{"formula": "ordered MgSe0.5S0.5", "sg": "R-3m, no. 166", "xc": "evGW0 from r2SCAN", "least direct gap by evGW0 [eV]": 4.78}